{"formula": "defective SrZrO3 in the perovskite structure with 1 O vacancy and 2 Zr-site Y per 8 f.u.", "case": "Pm-symmetry configuration, lowest in energy of those found, stress σ = 0, pseudocubic directions with c ≥ b ≥ a", "xc": "LDA", "remark": "not checked against measurements", "lattice parameter a [Å]": 4.063, "length of lattice vector b [Å]": 4.093, "c-axis lattice constant [Å]": 4.102, "V/Z [Å^3]": 68.22, "average cation–anion–cation bond angle between linked octahedra [°]": 152.4, "largest cell-angle deviation Δθ_max from 90° [°]": 0.8}
{"formula": "clean InP(110) slab", "case": "F atom (bonded to P of the surface) of reacted SF6 (split into F3S (with no bond to the surface), 2 × F (on In) and F (on P)), at a coverage of 0.68/nm²", "xc": "r2SCAN on r2SCAN+rVV10 geometries", "remark": "other products may be lower", "ground-state QTAIM charge of F [e]": -0.81, "Q_Bader of F (final state, incl. core-hole charge) [e]": -0.05, "increase in the adsorbate's Bader electron population with the core hole (an overestimate of the charge transfer)": 0.21}